First-principles data

At the r2SCAN level, C₂SeSnTi₄ (112̄0) (P6̄m2) (6.4 Å thick film) shows a mean nearest-neighbour (NN) spacing of 2.214 Å, a film thickness (nucleus to nucleus) of 6.083 Å and a shortest nearest-neighbor distance of 2.017 Å.
At the r2SCAN level, AuInLaPd (112̄0) (R3m) (7.1 Å thick film) shows a DOS near E_F (about ±0.2 eV) of 0.554 states/eV per atom.
According to LDA, a 2D form of vanadium diselenide (VSe₂) (P6̄m2) (4 monolayers) has a net magnetic moment μ of 0.24 μ_B/atom.
According to WC, Pt₃Rh (100) (I4/mmm) (7.8 Å thick film) (remark: doubtful: it includes the strain energy of another functional's geometry) has a surface formation energy of 2.47 J/m^2.